[hybrid DFT (HSE06)] ordered Hf0.5Zr0.5O2 in #7, Ga_Hf-N_O complex, polar orthorhombic phase, Hf and Zr in alternate (001) planes, charge -1, spin 1/2, on the O site with 2 Hf and 1 Zr at a mean 2.11 Å, about C1 symmetry, nucleus: O with 1 Hf at 2.00 Å, 1 Ga at 2.10 Å and 1 Zr at 2.11 Å, 2.7 Å from the atom with the most spin (remark: this charge is never the stable one; the sign means little, as η is near 1): oxygen-17 quadrupole coupling constant (QCC) = -1.86 MHz, η_Q = 0.96
[hybrid DFT (HSE06)] HfO2 in Pca21, Al on Hf's site next to interstitial H, charge -1, spin 1/2, about C1 symmetry, nucleus: O with 4 Hf at 2.10 to 2.27 Å, 2.27 Å from the atom with the most spin (remark: this charge is never the stable one; the electron may be partly the host's own; the sign means little, as η is near 1): oxygen-17 quadrupole coupling constant (QCC) = 1.10 MHz, η_Q = 0.92
[PBEsol on HSE06 geometries] zircon-type HfSiO4, P_Si-Ti_Hf complex, charge -2, spin 1/2, about C1 symmetry, nucleus: O with 1 Si at 1.62 Å, 1 Ti at 2.11 Å and 1 Hf at 2.21 Å, 2.11 Å from the atom with the most spin (remark: the sign means little, as η is near 1): oxygen-17 quadrupole coupling constant (QCC) = 2.50 MHz
[r2SCAN on HSE06 geometries] α-Al2O3, Ge_Al-Ge_Al complex, charge -1, spin 1/2, about C1 symmetry, nucleus: O with 3 Al at 1.83 to 1.94 Å and 1 Ge at 2.05 Å, 2.05 Å from the atom with the most spin (remark: this charge is never the stable one): oxygen-17 quadrupole coupling constant (QCC) = 2.33 MHz, N↑ − N↓ in the atom's Voronoi cell = 0.126 electrons
[r2SCAN on HSE06 geometries] MgO, Ti_Mg-Vac_O complex, charge +1, spin 1/2, about C2v symmetry, nucleus: O with 6 Mg at 2.07 to 2.11 Å, 4.67 Å from the atom with the most spin, mean of 2 alike: oxygen-17 quadrupole coupling constant (QCC) = -0.30 MHz, N↑ − N↓ in the atom's Voronoi cell = -0.003 electrons
[r2SCAN on HSE06 geometries] monoclinic ZrO2, Al_Zr-N_O complex, charge -1, spin 1/2, on the O site with 3 Zr at a mean 2.09 Å, about C1 symmetry, nucleus: O with 4 Zr at 2.13 to 2.31 Å, 3.07 Å from the atom with the most spin (remark: this charge is never the stable one): oxygen-17 quadrupole coupling constant (QCC) = -0.73 MHz, N↑ − N↓ in the atom's Voronoi cell = 0.013 electrons
[r2SCAN on HSE06 geometries] rutile SnO2 in #136, Tc_Sn center, charge +2, spin 1/2, about D2h symmetry, nucleus: O with 1 Tc at 1.93 Å and 2 Sn at 2.14 to 2.17 Å, 1.93 Å from the atom with the most spin, mean of 4 alike: oxygen-17 quadrupole coupling constant (QCC) = 2.80 MHz, N↑ − N↓ in the atom's Voronoi cell = 0.028 electrons
[r2SCAN on HSE06 geometries] alpha-quartz SiO2 in #154, B_Si-Na_i complex, charge -1, spin 1/2, about C1 symmetry, nucleus: O with 2 Si at 1.62 to 1.63 Å, 3.26 Å from the atom with the most spin (remark: this charge is never the stable one): oxygen-17 quadrupole coupling constant (QCC) = -5.35 MHz, N↑ − N↓ in the atom's Voronoi cell = 0.036 electrons
[r2SCAN on HSE06 geometries] hexagonal La2O3 in #164, Al_La-O_i complex, charge +1, spin 1/2, about C1 symmetry, nucleus: O with 1 O at 1.34 Å and 3 La at 2.57 to 3.18 Å, part of the defect and with the most spin: oxygen-17 quadrupole coupling constant (QCC) = 15.2 MHz, N↑ − N↓ in the atom's Voronoi cell = 0.506 electrons
[r2SCAN on HSE06 geometries] cubic diamond (C), O_C-O_C complex, charge +1, spin 1/2, about Cs symmetry, nucleus: O with 3 C at 1.50 to 1.53 Å, part of the defect, 2.99 Å from the atom with the most spin: oxygen-17 quadrupole coupling constant (QCC) = 15.6 MHz, N↑ − N↓ in the atom's Voronoi cell = 0.003 electrons
[r2SCAN on HSE06 geometries] ZnO, Cu_Zn-Si_Zn complex, charge +2, spin 1/2, about C1 symmetry, nucleus: O with 4 Zn at 1.96 to 1.98 Å, 4.88 Å from the atom with the most spin: oxygen-17 quadrupole coupling constant (QCC) = -0.33 MHz, N↑ − N↓ in the atom's Voronoi cell = 0.007 electrons
[r2SCAN on HSE06 geometries] rutile TiO2 in #136, Pt_Ti center, charge +1, spin 1/2, about C1 symmetry, nucleus: O with 1 Pt at 1.97 Å and 2 Ti at 1.97 to 1.99 Å, 3.87 Å from the atom with the most spin: oxygen-17 quadrupole coupling constant (QCC) = -5.17 MHz, N↑ − N↓ in the atom's Voronoi cell = 0.103 electrons
[hybrid DFT (HSE06)] cubic Y2O3, F_O-H_i complex, charge -1, spin 1/2, about C1 symmetry, nucleus: O with 4 Y at 2.22 to 2.30 Å, 4.05 Å from the atom with the most spin (remark: the sign means little, as η is near 1): oxygen-17 quadrupole coupling constant (QCC) = 0.85 MHz, η_Q = 0.95